rev-vdW-DF2 gives the Si<sub>3</sub>H<sub>8</sub>* → SiH<sub>3</sub>SiH<sub>2</sub>* + SiH<sub>3</sub>* step on Si-terminated CoSi<sub>2</sub>(111) already holding 6.3 CH<sub>2</sub>CHCH<sub>2</sub>* per nm² (A = 1.12 nm²) (remark: this method missed its lab check on clean surfaces' barriers; the surface itself rearranges; the layer rearranges into a higher form than its reference, and a lower one may exist; the search may have missed a lower arrangement of the layer; no saddle, and the path may rise further) a maximum energy along the proposed path relative to the separately adsorbed products of 1.48 eV.